| Crystal | Space group | Theory | Calculated smallest direct gap [eV] |
|---|---|---|---|
| PbGe3S4 | Cm | HSE06@PBE | 1.722 |
| HfSi4C5 | I-4 | r2SCAN | 2.270 |